First-principles data

Formula, Symmetry, System, Functional, Remark, Energy relative to the I4/mmm phase [meV/atom]
Ni3Mo, "P63/mmc, No. 194", -, WC, doubtful: it includes the strain energy of another functional's geometry, 33.40
Cu3Pd, "P63/mmc, No. 194", -, HSE06, doubtful: it includes the strain energy of another functional's geometry, -3.12
CuRbS, "I4/mmm, No. 139", initial space group I-4m2, LDA+U, -, 0.00